DFT results

- SrZr₂Rh₃ (P4/mmm), (001) facet: r2SCAN surface energy σ 0.62 J m⁻²
- sulfuric anhydride (P2₁/c), (101) facet: r2SCAN+rVV10 surface energy σ 0.13 J m⁻²
- Pt₅ZnAl₂ (Cmmm), (221) facet: RPBE surface energy σ 1.33 J m⁻²
- Hf₂Ga (I4/mcm), (001) facet: r2SCAN surface energy σ 2.07 J m⁻²
- half-Heusler ScPtSb, (110) facet: r2SCAN surface energy σ 1.35 J m⁻²
- LaTiO2N (I212121), (112) surface: r2SCAN surface energy σ 1.35 J m⁻²
- Ag₇Al₃ (C2/m), (510) facet: r2SCAN surface energy σ 0.92 J m⁻²
- TiAsH (P-6m2), (20-21) facet: r2SCAN+rVV10 surface energy σ 1.68 J m⁻²